Simulation summary

crystal  space group  case  method  remark  result
BiRe2O6  C2/c  r2SCAN structure, axes b < c < a  r²SCAN with spin–orbit coupling + Boltzmann transport with a constant relaxation time  the same calculation in r2SCAN missed its lab check on Hall coefficients for a constant mean free path; so anisotropic that a polycrystal's value can lie far from the mean  ordinary weak-field Hall coefficient at 295 K (negative if electron-like) (averaged over directions) -2.77 ×10⁻¹⁰ m³/C
amorphous Si28B6P4O75 (BPSG, 3 B : 2 P : 14 Si)  -  reaction B-O + HF → B-F + H-O of one molecule with one B-O bond, at one 1.36 Å bond picked as typical, with the attacked B bonded to 3 O, and the leaving O to 1 B and 1 Si at an angle of 127° to the bond  r²SCAN on r²SCAN+rVV10 geometries  not checked against measurements; the glass is a bond-switching model  energy of the molecule beside the bond before it reacts (relative to the free gas and the empty glass) -0.58 eV
zinc-blende phase of Al0.67Sc0.33N in which magnesium substitution for 12.5% of the cations is compensated by vacancies on 4.17% of the nitrogen sublattice  -  stress-free, one quasi-random Al26Sc16Mg6N46 cell  r²SCAN+rVV10  -  effective coordination number of Al 3.8; mean bond length of Al 1.901 Å; effective coordination number of Sc 4.0; mean bond length of Sc 2.079 Å; effective coordination number of Mg 3.3; mean bond length of Mg 2.030 Å
CH3C on Si-terminated t-MoSi2(112)  -  1.24 nm² cell  rev-vdW-DF2  the surface itself rearranges; lies above a mixture of thinner and denser layers in rev-vdW-DF2  work function (8.1 per nm²) 3.85 eV; mean Bader charge per adsorbate (8.1 per nm²) -1.72 e
Sb4 cluster on Ru(0001)  -  lowest heaped or upright form  r²SCAN+rVV10  -  shortest Sb-Sb distance within the cluster 2.89 Å; shortest distance to a surface Ru atom 2.56 Å; net Bader charge on the cluster 0.57 e; net Hirshfeld spin moment on the cluster 0.0 μB; adhesion energy against the free cluster frozen in this shape (positive if bound) 7.88 eV
amorphous Si3N4 with 4.3 NH2 and 4.3 NH per nm²  -  HfCl4 adsorbed on a full inhibitor layer of 1,2,4-triazole (bound by triazole + NH2* → C2H2N3* + NH3; 3.4 per nm²), 1.16 nm² cell  transition-state theory on optB88-vdW//r²SCAN+rVV10  not checked against measurements; one patch of a glass that a learned potential made; the slab has a lower form; with estimated vibrations  Arrhenius activation energy of molecular desorption (250 °C) 1.53 eV; log10 of the rate constant of molecular desorption in s⁻¹ (150 °C) -0.1; log10 of the rate constant of molecular desorption in s⁻¹ (250 °C) 3.4; log10 of the rate constant of molecular desorption in s⁻¹ (350 °C) 5.7
clean molybdenum (110) surface  -  reaction Mo(CO)6 → Mo(CO)5* + CO* at a full inhibitor layer of 1,2,4-triazole (bound by triazole → C2H3N3*; 2.6 per nm²), 1.54 nm² cell, gas at 10 Pa  transition-state theory on optB88-vdW//r²SCAN+rVV10  not checked against measurements; from a constrained structure, not a true saddle; other bonds change too; the inhibitors move aside, over an unknown barrier; the top may be a constrained point on the way into the layer; with estimated vibrations  log10 of the net rate per site in s⁻¹, ignoring competing reactions (150 °C) 2.9; log10 of the net rate per site in s⁻¹, ignoring competing reactions (250 °C) 1.2; log10 of the net rate per site in s⁻¹, ignoring competing reactions (350 °C) -1.3
silicon carbide  P6_3mc  Cu_Si at the C-core 90° Shockley partial in the basal plane, 4H polytype, Burgers vector 1/3⟨1-100⟩, line along ⟨11-20⟩, glide plane (0001), core structure: glide set, with the double-period reconstruction, one defect per 12.3 Å of line  r²SCAN  not checked against measurements  transition level above the bulk valence band (0/-1, at the core) 0.91 eV; transition level above the bulk valence band (-1/-2, at the core) 2.06 eV; transition level above the bulk valence band (+1/0, in the bulk) 0.02 eV; transition level above the bulk valence band (0/-1, in the bulk) 0.97 eV; transition level above the bulk valence band (-1/-2, in the bulk) 1.63 eV; transition level above the bulk valence band (-2/-3, in the bulk) 2.35 eV
amorphous In-Ga-Zn oxide (In:Ga:Zn = 2:1:2)  -  O atom (bonded to 1 In, 1 Ga and 1 Zn; 3.21 Å from the defect) at an O vacancy holding one H (charge +1; as H on metal; the missing O was bonded to 1 In, 1 Ga and 1 Zn; nearest metals Ga at 1.8 Å, Zn at 1.9 Å, In at 2.2 Å, In at 3.5 Å and Ga at 3.5 Å)  r²SCAN  such values missed their lab check; a learned potential made the glass  quadrupole coupling C_Q of ¹⁷O 4.12 MHz; field-gradient asymmetry η 0.85
amorphous SiO2 with 4.1 OH per nm²  -  reaction O-H* + Si(nPr)Cl3 → O-Si(nPr)Cl2* + HCl (first ligand exchange), 1.45 nm² cell  transition-state theory on HSE06-D3(BJ)//r²SCAN+rVV10  r2SCAN+rVV10 missed its lab check on barriers; a higher saddle may lie on the way; one patch of a glass that a learned potential made  log10 of the rate constant of crossing the barrier in s⁻¹ (from the adsorbed state, 300 °C) -0.7; log10 of the rate constant of crossing the barrier in s⁻¹ (from the adsorbed state, 400 °C) 1.1
Lu/Ta co-substituted Pca2₁ Hf0.5Zr0.5O2 (Lu on 3.12% of cation sites, Ta on 3.12% of cation sites)  -  stress-free, one quasi-random Hf15Zr15LuTaO64 cell, uniform polarization reversal with the polar and spacer layers swapping roles  r²SCAN  not checked against measurements  energy of the reversed state relative to the start, with the dopants left in place -0.1 meV per formula unit; spontaneous polarization (half the charge switched along c) 51.7 μC/cm²
aqueous oxidation of the Si-H bond of Si(SiH3)3-H (a cluster model of silicon) by H2O2 with HCl  -  3 further explicit waters, etchant at 1 mol/L, its parts already together, one-step oxidation  B3LYP-D4/C-PCM  this method missed its lab check  Gibbs energy rise at 25 °C (between the two points that set ωB97M-V's barrier) 114.4 kJ/mol